Calculated properties

gaseous MgEt2, name: diethylmagnesium by binary-encounter-Bethe (BEB) theory on Hartree-Fock orbitals with an ωB97M-V threshold (remark: not checked against measurements) → peak total electron-impact ionization cross section 15.0 Å², electron energy at the peak of the ionization cross section 66 eV
gaseous Ir(NMe2), name: (dimethylamido)iridium by binary-encounter-Bethe (BEB) theory on Hartree-Fock orbitals with an ωB97M-V threshold (remark: not checked against measurements; Hartree-Fock's electronic state may differ from DFT's) → peak total electron-impact ionization cross section 14.4 Å², electron energy at the peak of the ionization cross section 72 eV